DFT results

[ωB97M-V//r2SCAN+rVV10] BF3 adsorbed on α-cristobalite SiO2(101) with 4.9 Si-CH3 per nm², coverage 0.61 per nm², intact (remark: not checked against measurements): E_slab+ads − E_slab − E_ads,free = -0.26 eV
[r2SCAN ΔSCF on r2SCAN+rVV10 geometries] hydroxylated monoclinic HfO2 (001) facet with 7.6 μ-OH groups per nm², surface O atom (bonded to 2 Hf, and to Ta of the adsorbate; 0.1 Å above the adsorbate-free surface's top heavy atom; one of 2 alike) beside the adsorbed product of the step O-H* + TaCl5 → O-TaCl4* + HCl, coverage 0.95 per nm² (remark: its lab check passed, but had no case like this; the product may have lower forms): O 1s XPS peak position on a binding-energy scale zeroed at the adsorbate-free surface's vacuum level and calibrated with one measured line = 535.54 eV, O 1s relative binding energy (substrate line set to zero) = 0.24 eV, O 1s CLS in the initial-state approximation, relative to the substrate peak = 0.36 eV, ΔBE_final(O 1s) vs. substrate peak = -0.12 eV
[DD-r2SCAN] diamond cubic elemental silicon (Fd-3m, #227), S_Si, net spin 1 μB at charge +1 and 0 μB at charge 0: (+1/0) CTL above the VBM = 0.86 eV, (+1/0) CTL below the CBM = 0.29 eV; vs expt.: Si (Fd-3m): defect level below the conduction band 0.109 eV (for S, donor, neutral S, optical)
[HSE06 + transition-state theory with r2SCAN prefactors] interstitial H in amorphous In-Ga-O with an In/Ga atomic ratio of 1/5, 180-atom sample no. 7 (remark: a learned potential made the glass; the activation energy is too high, to judge by measurements): log10 D_eff [cm²/s] (T = 100 °C, EF = CBM, trapping at q = -1) = -18.7, log10 D_eff [cm²/s] (T = 200 °C, EF = CBM, trapping at q = -1) = -14.9, log10 D_eff [cm²/s] (T = 300 °C, EF = CBM, trapping at q = -1) = -12.5, log10 D_eff [cm²/s] (T = 400 °C, EF = CBM, trapping at q = -1) = -10.8
[PBEsol ΔSCF on r2SCAN+rVV10 geometries] pristine α-Al2O3(0001), C atom (bonded to 2 H, C and Al; C-C 1.54 Å, C-Al 2.00 Å) of intact adsorbed AlEt3, coverage 0.73 per nm² (remark: not checked against measurements; at best metastable, as a reacted form is lower): carbon 1s core-electron binding energy shift (ΔCEBE) from C bonded to 2 H, C and Al in an isolated Al(C₂H₅)₃ molecule = -1.12 eV
[r2SCAN ΔSCF on r2SCAN+rVV10 geometries] amorphous InGaZnO4 with 6.9 OH groups/nm², Cl atom (in Cl3Si; bonded to Si; one of 3 alike) of reacted SiCl4 (split into Cl3Si (on O) and Cl (on Ga)), coverage 0.86 per nm² (remark: its lab check passed, but had no case like this; one small patch, and a learned potential made the glass; the surface is metastable, as it has a lower form; other products may be lower): Cl 2p3/2 XPS peak position on a binding-energy scale zeroed at the adsorbate-free surface's vacuum level and calibrated with one measured line = 205.23 eV
[r2SCAN-D4/SMD//B3LYP-D4] Si–O bond-breaking reaction in aqueous H3PO4 etching of As-doped oxide, modeled by the Si(OH)3-OAs(OH)2 cluster, 3 further explicit waters, etchant at 1 mol/L, associative path (remark: this method missed its lab check; in ωB97M-V/SMD it lies below a neighboring minimum, so is no barrier from that side): free energy of the hydrogen-transfer transition state TS2 with respect to the isolated reactants at 25 °C = 44.8 kJ mol⁻¹
[DFT-PBEsol] hexagonal Nb3AsTe3 (P6_3/m, #176), r2SCAN structure: a-axis ρ₀λ figure of merit in the constant-mean-free-path approximation = 71.4 ×10⁻¹⁶ Ω m², ρ₀λ product along c (constant mean free path approximation) = 29.1 ×10⁻¹⁶ Ω m², product of bulk resistivity and electron mean free path ρ0λ (constant λ, conductivity averaged over directions) = 48.1 ×10⁻¹⁶ Ω m²
[optB88-vdW//rev-vdW-DF2] the reaction Si(CH3)2(N(C(CH3)(NCH3))(CH3))* → Me-amd* + Si(CH3)2* on Ni(111), Me-amd: N,N'-dimethylacetamidinate (remark: not checked against measurements): reaction energy E_rxn, non-interacting separate adsorbates = 0.09 eV
[PBE0-D3(BJ)/SMD//B3LYP-D4] attack by two HF(aq) on the SiN_x model cluster Si(OH)3-N(SiH3)2 with rupture of the Si–N bond, 3 further explicit waters, etchant at 1 mol/L, its parts already together, an alternative to the lowest path found, associative path (remark: this method missed its lab check; ωB97M-V's Si-N barriers are far below those from measured etch rates): ΔG‡ at 25 °C (maximum rise in G from the reactants or any prior minimum) = 74.2 kJ mol⁻¹
[PBEsol ΔSCF on HSE06 geometries] Si(001) with an overlayer of Si4O5N2, N atom (bonded to 3 Si at 1.71 to 1.75 Å; 2.2 Å from the defect's centre; 0.3 Å into the amorphous Si4O5N2 from the interface) at interstitial H (charge -1; 1.9 Å into the Si from the interface) in a stack (remark: atoms' shifts narrowly missed their lab check; one small model of the interface): N 1s XPS peak shift toward higher binding energy from the average position inside the amorphous Si4O5N2 before the defect is introduced = -1.69 eV, N 1s binding energy shift due to initial-state effects, relative to the line averaged over the interior of the amorphous Si4O5N2 before the defect is introduced = -0.80 eV, ΔBE(N 1s), final-state component, w.r.t. avg. BE inside defect-free a-Si4O5N2 = -0.89 eV
[HISS] interstitial hydrogen near the interfaces of a HfO2/SiO2 bilayer dielectric on Si(110), 2.3 Å into the amorphous HfO2 from interface 3, the second interface of SiO2 with HfO2, bonded to 1 O at charge +1, bonded to 3 Hf at charge -1, Fermi level at the VBM of Si, against H2 molecules (remark: one site in one model; not checked against measurements): formation energy (q = 0) = 2.39 eV, formation energy (q = -1) = 2.10 eV
[DFT-r2SCAN] amorphous In-Ga-Zn oxide (In:Ga:Zn = 2:1:2), O atom (bonded to 1 In, 1 Ga and 1 Zn at 1.93 to 2.08 Å), defect-free, quenched sample 3 (remark: such values missed their lab check; a learned potential made the glass): ¹⁷O NMR quadrupolar coupling parameter C_Q = 3.50 MHz, EFG asymmetry parameter η = 0.50
[RPBE] bcc molybdenum, Cu_Mo-V_Mo complex, in the lowest form on its migration path (remark: the same calculation in PBEsol missed its lab check): minimum principal component of the elastic dipole tensor (positive = expansive) = -13.7 eV, median of the three elastic dipole tensor eigenvalues (positive when the crystal tends to expand) = -12.5 eV, maximum eigenvalue of the elastic dipole tensor Pij (positive = expansive) = -12.5 eV
[rev-vdW-DF2] β-Si3N4(0001) (NH2: 6.0 nm⁻², NH: 6.0 nm⁻²), band of the antisymmetric N-H stretch of hydrogen-bonded NH2 bonded to Hf and Si (one mode per cell) at the reacting site before the step N-HfCl3* + NH3 → N-HfCl2(NH2)* + HCl (earlier: HfCl4 binds at N-H and loses Cl as HCl), 1.5 nm² cell (remark: such values missed their lab check in r2SCAN+rVV10): wave number (harmonic) = 3352 cm^-1
[transition-state theory on optB88-vdW//r2SCAN+rVV10] clean (100)-oriented TiN surface, reaction Ru(tmm)(CO)3 → Ru(tmm)(CO)2* + CO* (Ru(tmm)(CO)3 = tricarbonyl(trimethylenemethane)ruthenium) at a full inhibitor layer of CF3COOH (bound by CF3COOH → C2O2F3* + ½ H2; 5.6 per nm²), less one molecule per cell,, 1.78 nm² cell, gas at 10 Pa (remark: not checked against measurements; from a constrained structure, not a true saddle; its electronic state is in doubt; with estimated vibrations): Arrhenius Ea of the reaction from the adsorbed state at 250 °C = 1.07 eV, log10 of the first-order rate constant for reaction of the adsorbed species, in s⁻¹, at 250 °C = 1.0, log10 of the forward turnover frequency in s⁻¹ at 250 °C, neglecting the reverse reaction = -5.8
[ωB97M-V//ωB97X-D3(BJ)] reaction CF3CHF(g) → CF3(g) + CHF(g), parent molecule: 1,2,2,2-tetrafluoroethyl radical (remark: not checked against measurements): bond cleavage energy at 0 K = 3.88 eV
[LAK + Landauer transport] Σ41 (338)[1-10] symmetric tilt grain boundary in bcc Ta (remark: the same calculation in r2SCAN missed its lab check; may depend on the cell's size): area-normalized resistance = 0.852 fΩ m², mean probability of electron backscattering at the interface = 58.5 %, conductance per area from the Landauer formula = 0.6866 ×10¹⁵ S/m²
[r2SCAN+rVV10] 6-atom Au cluster on the Ru(0001) surface, lowest flat-lying form (remark: the program warned about an electronic state): min. d(Au–Au), intracluster = 2.78 Å, shortest interatomic distance to Ru in the surface = 2.67 Å, sum of the Bader charges of the cluster atoms = -1.22 e, ms of the cluster (Hirshfeld, net) = 0.0 μ_B, E_adh, frozen free-cluster reference (positive = bound) = 12.19 eV
[r2SCAN+rVV10//rev-vdW-DF2] NO adsorbed on Al-terminated θ-CuAl2(001) (remark: the same calculation in rev-vdW-DF2 missed its lab check; some starts fell apart, so it may be short-lived): chemisorption or physisorption energy (negative if bound) = -3.43 eV, formation energy referenced to gas-phase NH3, H2O and H2 = 1.03 eV
[DFT-PBEsol] the Σ39 (111) twist grain boundary in fcc Ir (remark: the same calculation in r2SCAN missed its lab check): grain boundary energy = 0.961 J/m^2
[DFT-r2SCAN] polar orthorhombic (Pca21) ZrO2 with Ce on 6.25% of the cation sites, (001) film at 0% biaxial strain, one quasi-random Zr30Ce2O64 cell (remark: not checked against measurements): unit-cell edge length a = 5.305 Å, unit-cell parameter b = 5.098 Å, lattice constant c = 5.125 Å
[LC-ωPBE-D3(BJ)/SMD//B3LYP-D4] aqueous cleavage of the Si-O bond of SiF3-OB(OH)3⁻ (a cluster model of borosilicate glass) by HF with H3O⁺, 3 further explicit waters, etchant at 1 mol/L, its parts already together, associative path (remark: this method missed its lab check; the change with temperature is unreliable): log10 of the pseudo-first-order Eyring rate constant per bond in s⁻¹ at 80 °C and 1 mol/L preassociated etchant = 8.2
[ωB97M-V/SMD//B3LYP-D4 with no outer waters] the aqueous conversion of [RuO2F(OH)(H2O)] (trigonal bipyramidal, triplet) to [RuO2F(OH)(H2O)] (trigonal bipyramidal, singlet) (remark: not checked against measurements): ΔG° at 25 °C = 4.4 kJ mol⁻¹